Calculated properties

Task: estimate the DFT (r2SCAN) result for aluminum-on-platinum-site plus platinum monovacancy pair in Pt₂Al₃ (space group P3̄m1) (remark: this method missed its lab check on diffusion in compounds; a lower path may exist).
Answer: migration barrier (in the basal plane) 2.43 eV, activation energy of diffusion, formation plus migration (in the basal plane, stoichiometric crystal at 300 °C) 5.74 eV, migration barrier counted from the lowest metastable state on its path (in the basal plane) 2.37 eV, migration barrier (along c) 3.35 eV, activation energy of diffusion, formation plus migration (along c, stoichiometric crystal at 300 °C) 6.66 eV and migration barrier counted from the lowest metastable state on its path (along c) 3.29 eV

Task: estimate the a collision-limit estimate on ωB97M(2)//PBE0-D3(BJ) with Lindemann falloff result for the gas-phase reaction Al(iPr-amd)I2 → Al(CH3CH(CH3)NC(CH3)NCHCH3)I2 + CH3 (iPr-amd: N,N'-diisopropylacetamidinate) (remark: not checked against measurements).
Answer: log10 of an upper bound on the rate constant in s⁻¹ (300 °C, in 100 Pa of N2) -10.8

Task: estimate the r2SCAN on r2SCAN+rVV10 geometries result for a C atom (bonded to 3 H and O) of intact adsorbed MeOH on monoclinic HfO₂(1̄11) fluorinated to 18.3 F atoms/nm² (coverage 0.76 per nm²) (remark: the surface is metastable, as it has a lower form; a bond of the surface opens).
Answer: Bader charge of C (ground state) 0.36 e, Bader charge of C (with the core hole, counting its charge) -0.60 e and adsorbate's gain of Bader electrons with the core hole (which overstates the charge transfer) 0.13

Q: What does ωB97M-V/SMD//B3LYP-D4 give for the third intermediate in the aqueous cleavage of the Si-Si bond of SiH(OSiH3)2-SiH3 (a cluster model of silicon's native oxide) by F⁻ (3 further explicit waters, etchant at 1 mol/L, associative path; at this point: with the bond broken and a new group on the center)?
A: The intrinsic atomic orbital charge on the central Si is 1.68 e, the intrinsic atomic orbital charge on the leaving Si is -0.29 e and the Si-F Wiberg bond order (new bond) is 0.53.